{"formula": "C₁₄H₁₃NO₅", "sg": "P1̄", "xc": "r2SCAN+rVV10", "distance to the next valence band [eV]": 0.01}